{"compound": "ScZn₁₇Al", "space_group": "No. 160", "method": "r2SCAN", "C_abs/V of a small sphere in water (400–700 nm) [μm²/μm³]": 7.7, "C_abs/V of a small sphere in water (700–1350 nm) [μm²/μm³]": 2.9}
{"compound": "La₄Ag₃Au", "space_group": "No. 123", "method": "r2SCAN", "C_abs/V of a small sphere in water (400–700 nm) [μm²/μm³]": 29, "C_abs/V of a small sphere in water (700–1350 nm) [μm²/μm³]": 7.7}
{"compound": "TiRu₆Si₅", "space_group": "No. 65", "method": "r2SCAN", "C_abs/V of a small sphere in water (400–700 nm) [μm²/μm³]": 6.3, "C_abs/V of a small sphere in water (700–1350 nm) [μm²/μm³]": 4.3}
{"compound": "Sr₂Cu₅Au₁₂", "space_group": "No. 166", "method": "r2SCAN", "C_abs/V of a small sphere in water (400–700 nm) [μm²/μm³]": 27, "C_abs/V of a small sphere in water (700–1350 nm) [μm²/μm³]": 3.4}
{"compound": "Sn₂TaSe₆", "space_group": "No. 12", "method": "r2SCAN+rVV10", "C_abs/V of a small sphere in water (400–700 nm) [μm²/μm³]": 14, "C_abs/V of a small sphere in water (700–1350 nm) [μm²/μm³]": 4.3}
{"compound": "ZrNiPt₂", "space_group": "No. 123", "method": "r2SCAN", "C_abs/V of a small sphere in water (400–700 nm) [μm²/μm³]": 7.0, "C_abs/V of a small sphere in water (700–1350 nm) [μm²/μm³]": 1.6}
{"compound": "Ba₃Al₂Ge₂", "space_group": "No. 12", "method": "r2SCAN", "C_abs/V of a small sphere in water (400–700 nm) [μm²/μm³]": 13, "C_abs/V of a small sphere in water (700–1350 nm) [μm²/μm³]": 6.4}
{"compound": "Hf₂ZrNi₄P₄", "space_group": "No. 6", "method": "r2SCAN", "C_abs/V of a small sphere in water (400–700 nm) [μm²/μm³]": 13, "C_abs/V of a small sphere in water (700–1350 nm) [μm²/μm³]": 4.0}